ZrCoAs (space group F-43m), temperature: 300 by DFT (r2SCAN) -> lattice thermal conductivity along c at 300 K by the Boltzmann equation in r2SCAN 23.38 W/(m K)
RuO4 (space group P-43n) by HSE06+D3 -> calculated band gap 3.90 eV